Computed values

an orthorhombic Gd3Zn11(012) slab [Immm, no. 71] was studied in r2SCAN, where its surface energy equals 1.2 J/m2.

trigonal Ge2Te3 [P-3, no. 147] was studied in r²SCAN+rVV10, where its shear modulus equals 5 GPa and its Young's modulus equals 12 GPa.

Within r2SCAN, CdZnGe2P4 [I-4] is found to have an electronic permittivity by r2SCAN of 10.80.

Within r2SCAN, wolframite-type ScTaO4 (remark: without LO-TO splitting) is found to have a highest zone-center phonon frequency of 828 cm-1.